compound	symmetry	theory	E_form [eV atom⁻¹]	expt.
zinc-blende CdSe	F-43m	r2SCAN+rVV10	-0.73	CdSe (α, P63mc): formation enthalpy = -136.4 kJ/mol (298.15 K, emf)
Fe5B2	Cmmm	DFT-r2SCAN	-0.19	-
Ge2 I5 Sb2 Te1	P3m1	r2SCAN+rVV10	-0.26	-
CaCoSi2O6	C2/c	PBE+U	-2.84	-